First-principles data

PBE0 predicts that O6 Rb1 Sc1 Ti2 (space group R$\bar{3}$, no. 148) has a computed E$_{gap}$ of 5.95 eV.